Computed values

PBEsol ΔSCF on r2SCAN+rVV10 geometries predicts that a surface Ga atom (bonded to 5 O, and to O of the adsorbate; 1.8 Å below the adsorbate-free surface's top heavy atom) beside the adsorbed product of the step O-GaMe2* + O3 → O-GaMe(OOOMe)* (earlier: GaMe3 binds at O-H and loses Me as CH4) on hydroxylated β-Ga2O3(010), with 5.8 terminal OH and 5.8 bridging OH per nm² (coverage 0.73 per nm²) (remark: its lab check passed, but had no case like this; its calibration, in a metal, may not carry over; the product may have lower forms) has a core-level Ga 2p3/2 binding energy (from the vacuum level of the adsorbate-free surface, calibrated to one measured line) of 1122.05 eV.
DFT-r2SCAN predicts that the Sn-N pair (Sn(Hf)–N(i)) in monoclinic hafnium oxide (charge +1, atom: Sn with 7 O at 2.02 to 2.38 Å, part of the defect) has a Bader charge of Sn (ground state) of 2.55 e.
HSE06 on HSE06+D3(BJ) geometries gives a W atom (bonded to 5 Se at 2.49 to 2.53 Å and 2 W at 3.08 Å; 2.5 Å from the defect's centre; 3.2 Å into the monolayer WSe2 from the other interface) at a Se vacancy (charge 0; 1.6 Å into the monolayer WSe2 from the interface) in a stack of amorphous HfO2 on monolayer WSe2 (remark: one small model of the interface) an intrinsic-atomic-orbital (IAO) charge of W (ground state) of 0.32 e.
harmonic transition-state theory on RPBE//rev-vdW-DF2 predicts that the reaction SiH2I2* → SiHI2* + H* on Co/Si-terminated CoSi(100) precovered with 4.3 PF3 per nm² (1.17 nm² cell) (remark: the reactant is unbound in this method, so this means little) has a log10 of the forward rate constant in s⁻¹ (200 °C) of 1.1, a log10 of the forward rate constant in s⁻¹ (300 °C) of 3.1 and a log10 of the forward rate constant in s⁻¹ (400 °C) of 4.5.